DFT results

[VO(C6H4O2)(H2O)3] species in an aqueous medium, distorted octahedral, doublet, ligand bound by 2 phenolic O; ligand, in any protonation state: catecholate by B3LYP-D4/C-PCM with no outer waters => bond length from V to the ligand's phenolic O 1.926 Å, bond length from V to oxo 1.608 Å, shortest bond length from V to water 2.111 Å, longest bond length from V to water 2.403 Å